{"formula": "bare monoclinic HfO2(-111)", "case": "one impact of a neutral 25 eV Xe atom, incident along the normal, on a line that passes 0.80 Å from O 1.2 Å below the top and 1.59 Å from Hf 1.2 Å below the top, slab at 0 K", "xc": "r2SCAN molecular dynamics", "remark": "not checked against measurements; one trajectory, not a mean", "outgoing kinetic energy of the scattered xenon projectile [eV]": 3.97, "kinetic energy of reflected xenon normalised to its impact energy (E/E_0) [%]": 15.9, "outgoing angle of the reflected xenon atom with respect to the surface normal [°]": 21, "angle between the incoming and outgoing velocity vectors of the reflected xenon [°]": 159}